crystal, symmetry, case, functional, remark, result
YAg₉Bi₂, #2, "Ag_Bi⁰, 36-atom host supercell", DFT (r2SCAN), -, mean radial shift ⟨Δr⟩ of the defect's first neighbours (negative if inward) -0.063 Å; maximum host-atom displacement 0.194 Å
YScAs (101), #129, thickness t = 10.8 Å, optB86b-vdW, -, "near-Fermi-level density of states (DOS, window half-width ≈ 0.2 eV) 1.290 states/eV per atom"
YSc₃In₃N₇, #8, "v_In⁰ (site 1 of 3), 42-atom host supercell, chemical potentials taken from the elemental phases", r²SCAN+D3(BJ)-ATM, -, formation enthalpy 5.71 eV
Zn₂CdHgTe₃Se, #8, -, DFT (PBEsol), -, formation energy -0.36 eV per atom
YbPd₂Si (010), #62, thickness t = 10.3 Å, HISS, -, computed E_gap 0.00 eV
Zr₄NbCN₄, #160, "v_N⁰ (site 1 of 4), 30-atom host supercell, chemical potentials taken from the elemental phases", DFT (r2SCAN), -, formation enthalpy 3.44 eV
L12 TiPt₃, #221, "Re_Pt, 1 out of 24", DFT (r2SCAN), -, "near-Fermi-level density of states (DOS, window half-width ≈ 0.4 eV) 0.454 states/eV per atom"
Y₈P₃Se₄S, #166, "Pᵢ⁰, 32-atom host supercell", hybrid DFT (HSE06), -, "near-Fermi-level density of states (DOS, window half-width ≈ 0.4 eV) 0.227 states/eV per atom"
FeRh₂Pt, #123, "v_Pt⁰, 32-atom host supercell", hybrid DFT (HSE06), -, "near-Fermi-level density of states (DOS, window half-width ≈ 0.4 eV) 0.527 states/eV per atom; spin polarisation near the Fermi level 1.01 %; total spin magnetic moment of the cell 37.24 μB; max. atomic spin moment ms 3.707 μB"
MnCo₄Ga₅, #123, -, MACE-MPA-0 (machine-learned potential), without LO-TO splitting, highest-frequency Γ mode without LO–TO splitting 226 1/cm
Y₄NiPd₃Si₂, #8, -, DFT (r2SCAN), -, mean bond length at the Ni site for 10-fold coordination 2.797 Å; mean bond length at the Pd site for 10-fold coordination 2.852 Å
In5GaP2Sb4, P1, "Cd substituting for In (site 3 of 5), 1 in 10", PET-MAD-S 1.6 (machine-learned potential), -, substitution energy 0.50 eV
ZrNi₂Zn₃, #191, "Ni_Zn⁰, 36-atom host supercell", hybrid DFT (HSE06), -, "near-Fermi-level density of states (DOS, window half-width ≈ 0.4 eV) 0.461 states/eV per atom"
PbSn2SSe2, I4/mmm, "(110) surface, 5.9 Å film", DFT (PBEsol), -, CBM depth below vacuum 3.26 eV
BaLaSb, #139, "Bi_Sb, 1 out of 10", r²SCAN+SOC, -, substitution energy 0.45 eV
Ba₃Hf₂MnO₉, #164, -, rMS-RPBEl, -, max. atomic spin moment ms 2.774 μB